r²SCAN+rVV10 run on monoclinic TaNbNiSi2 (space group #8) finished: near-Fermi-level density of states (DOS, window half-width ≈ 0.4 eV) = 0.285 states/eV per atom, alloy formation enthalpy from the Immm parent compounds Nb2NiSi2 and Ta2NiSi2 = -1.329 meV/atom
r²SCAN-L run on monoclinic Ag2GaS3 (space group #9), (010) surface plane, thickness t = 12.0 Å finished: WF = 6.00 eV
mBEEF run on 2H-CuAlO2 (space group P63/mmc), Sc substituting for Cu, 1 in 8 (remark: doubtful: it includes the strain energy of another functional's geometry) finished: substitution energy = -1.01 eV
r²SCAN run on MnBiAsO5 (space group P-1) finished: largest on-site spin moment = 4.343 μB
HISS+SOC run on Pd2Al (space group Pnma), (100) surface, 8.1 Å film finished: WF = 4.27 eV
PET-OMat-S (machine-learned potential) run on trigonal RhCo3Pt2 (space group #164), (10-10) surface plane, thickness t = 4.6 Å finished: surface energy γ = 2.04 J/m^2
HSE06+D3 run on monoclinic B2S2O9 (space group #5), sheet, 2L finished: mean distance to the closest neighbouring atom = 1.434 Å
GAM run on monoclinic GaAl4PAs4 (space group #8), (010) surface plane, thickness t = 4.0 Å finished: conduction band minimum below the vacuum level = 3.36 eV
PBEsol+DMFT run on C15 LaRh2 (space group Fd-3m), Pt substituting for Rh, 1 in 16 finished: highest long-lived on-site d-electron moment in the paramagnetic (PM) phase = 0.061 μB, max. d-shell μ_inst = 1.250 μB
PBEsol+DMFT run on orthorhombic copper germanate (remark: not the ground state) finished: highest long-lived on-site d-electron moment in the paramagnetic (PM) phase = 0.862 μB, max. d-shell μ_inst = 0.940 μB
r²SCAN+D3(BJ)-ATM+SOC run on monoclinic Ti5TaN6 (space group #12), (010) surface plane, thickness t = 13.5 Å finished: near-Fermi-level density of states (DOS, window half-width ≈ 0.2 eV) = 0.416 states/eV per atom
GGA-PBEsol run on tetragonal Y2Pt9Ag (space group #123), neutral Ag-on-Pt antisite (site 4 of 4), calculated in a cell of 24 atoms finished: average outward relaxation of the first-neighbor shell around the defect = 0.011 Å, displacement d_max of the most displaced host atom = 0.049 Å